Calculated properties

| compound | symmetry | method | remark | result |
|---|---|---|---|---|
| ZnPtCa2 | #38 | DFT (PBEsol) | - | bulk modulus 49 GPa |
| MgLuNO | #123 | r2SCAN meta-GGA | - | computed smallest direct gap 1.295 eV |
| Rb4SSe | P4/mmm | r2SCAN meta-GGA | - | density 3.036 g/cm³; mean distance to the nearest neighbour 3.405 Å; lattice constant a 5.591 Å; lattice constant c 7.923 Å; mean distance from the Rb site to its 10 nearest neighbours 3.744 Å |
| Zr3Sb | #59 | AM05 | doubtful: it includes the strain energy of another functional's geometry | energy of formation -0.4 eV per atom |
| K4H3Br | #47 | r2SCAN meta-GGA | - | highest zone-centre vibration of the computed cell 665.9 cm⁻¹ |
| Pt2NbS2Se4 | #156 | rVV10 | - | density of states within about 0.2 eV of the Fermi level 0.398 states/eV per atom; shear modulus (Hill average) 25.92 GPa; Young's modulus (Hill average) 65.54 GPa; elastic constant C11 138.4 GPa; elastic constant C12 44.05 GPa; elastic constant C13 26.71 GPa |
| Zn3La2Sc | #123 | N12 | - | computed band gap 0.0 eV |
| Sn4Ca2SeS5 | #65 | PET-OMat-S (machine-learned potential) | - | volume 25 Å³ per atom |